Compound  Space group  System  Method  Remark  Result
HfB2  P6/mmm, No. 191  vacancy-mediated Li diffusion, Hf-substitutional, in a pair with V_Hf, rich limits at Δμi = 0 or zero vacancy formation energy, whichever is reached first, without other compounds  RPBE on r²SCAN geometries  the same calculation in r2SCAN missed its lab check; may not be converged with the cell's size; diffusion in real samples may be far faster  Ea for diffusion, equilibrium cv, Hf-rich 9.55 eV; Ea for diffusion, equilibrium cv, B-rich 6.61 eV
W  Pm-3n, No. 223  vacancy-mediated Si diffusion, occupying the W lattice site, associated with a missing W atom  PBEsol on r²SCAN geometries  the same calculation in r2SCAN missed its lab check on differences between solutes  Ea for diffusion, equilibrium cv 6.08 eV; diffusion activation energy at constant vacancy concentration 2.33 eV